Q: What does GGA-PBE give for C15 Co2Zr in Fd-3m?
A: The net magnetization is 0.2 Bohr magnetons per atom.

Task: estimate the GGA-PBE result for hexagonal europium gold antimonide EuAuSb in P63/mmc.
Answer: unit cell dimension a 4.741 Å and unit-cell parameter c 8.361 Å
In the lab, it shows a = 4.669, c = 8.486 Å (Ni2In type, powder, X-ray diffraction).